First-principles data

| formula | symmetry | case | functional | lowest optical-branch frequency at the BZ center (negative for an imaginary mode) [cm-1] |
|---|---|---|---|---|
| ordered Si2.5Ge0.5P4 | Cc | - | PET-MAD-S 1.6 (machine-learned potential) | 64.11 |
| nickel monoboride | Cmcm | ε_[001] = +0.75%, uniaxial | DFT-PBEsol | 204.7 |